Calculated properties

Formula & Space group & Case & experiment & Theory & Remark & Result \\
\hline
Tl2ClBr & P4/mmm & - & - & PBEsol & - & elastic constant C13 8.33 GPa; elastic constant C33 50.08 GPa; elastic constant C44 3.07 GPa \\
Na3VO4 & I-42m & on the lattice of Ag3VO4 & - & r2SCAN & doubtful & hole mass (harmonic mean over directions) 5.596 m_e \\
Zn2SSe & P3m1 & -1.5% uniaxial strain along [11-20] & - & HSE06@PBE & - & calculated band gap 2.42 eV \\
HfPtSSe3 & P3m1 & - & - & LDA & doubtful: it includes the strain energy of another functional's geometry & formation energy -0.94 eV/atom \\
Al$_5$GaAs$_6$ & #25 & - & - & PBEsol & - & lattice constant a 4.019 Å; lattice constant b 12.06 Å; lattice constant c 5.668 Å; density 3.955 g/cm³; mean distance to the nearest neighbour 2.458 Å \\
Pb$_4$SnSTe$_4$ & #160 & - & - & revTPSS & doubtful & electron effective mass 0.13 m_e \\
N$_2$OCl & #166 & - & - & rev-vdW-DF2 & - & formation energy 1.63 eV/atom \\
Si$_8$C$_5$Ge$_3$ & #8 & -1.2% uniaxial strain along [001] & - & PET-OMat-S (machine-learned potential) & - & energy relative to the unstrained cell 1.318 meV/atom; uniaxial stress, positive in tension -2.556 GPa \\
NiTi$_3$Si$_4$ & #25 & at 4 GPa & - & LDA & - & calculated band gap 0.00 eV \\
6H-silicon carbide & - & started as P63mc & band gap = 2.86 eV (6H, 298 K, indirect) & HSE06 & - & calculated band gap 2.97 eV \\
InGaYN$_3$ & #8 & - & - & PBEsol & - & volume 14.6 Å³/atom \\
ordered Mg$_{0.8}$Zn$_{0.2}$Se & #87 & - & - & PBE & - & density 4.496 g/cm³; mean distance to the nearest neighbour 2.717 Å; lattice constant a 8.667 Å; lattice constant c 5.481 Å; mean distance from the Se site to its 6 nearest neighbours 2.741 Å \\
ordered W$_{0.5}$Mo$_{0.5}$S$_{1.5}$Se$_{0.5}$ & #156 & -3% uniaxial strain along [0001] & - & PBE+D3(BJ) & - & lowest optical phonon at the zone centre (negative if imaginary) 40.43 cm⁻¹ \\
InAlO3 & P63/mmc & - & - & WC & - & volume 10.9 Å³/atom \\
Sb$_2$Se$_3$ (antimony selenide) & - & sheet, +1% biaxial strain in its plane & - & PBEsol+D3 & - & electron affinity 4.44 eV \\
VRb$_6$Cs$_2$O$_6$ & #185 & - & - & PBE+U & - & magnetic moment 0.00 μB/atom \\
nitratine (sodium nitrate) & #167 & - & - & r2SCAN & - & electron effective mass 2.60 m_e \\
Mo$_2$WS$_6$ & #156 & +2% uniaxial strain along [11-20], other dimensions held & - & GFN1-xTB (tight binding) & doubtful: it relaxed to a cell whose proportions differ from the given one's by over 8% & hole mass (harmonic mean over directions) 0.756 m_e; energy relative to the unstrained cell 3.528 meV/atom; uniaxial stress, positive in tension 3.173 GPa \\
ordered In$_{0.5}$Al$_{0.5}$P$_{0.5}$As$_{0.5}$ & #160 & - & - & PBEsol & - & formation energy -0.34 eV/atom \\
ordered Zr$_{0.5}$Ti$_{0.5}$Cu & #99 & -0.5% biaxial strain in the (001) plane & - & MACE-MPA-0 (machine-learned potential) & - & energy relative to the unstrained cell 0.150 meV/atom; mean in-plane stress, positive in tension -0.296 GPa \\
Cd$_2$K$_4$CS$_2$ & #123 & at 1.5 GPa & - & PBE+D3 & - & density of states within about 0.2 eV of the Fermi level 0.474 states/eV per atom \\
Co$_4$MnW$_3$P$_4$ & #6 & +0.8% biaxial strain in the (010) plane & - & PBEsol & doubtful & strain normal to the (010) plane -0.967 % \\
MoNbO$_5$ & #38 & -1.5% uniaxial strain along [001] & - & PBEsol & - & density of states within about 0.2 eV of the Fermi level 0.299 states/eV per atom; spin polarisation near the Fermi level 29.88 %; largest spin moment on one atom 0.456 μB; energy relative to the unstrained cell 1.937 meV/atom; uniaxial stress, positive in tension -2.479 GPa \\
WSnLi$_2$S$_6$ & #146 & - & - & rSCAN & doubtful: it includes the strain energy of another functional's geometry & formation energy -0.75 eV/atom \\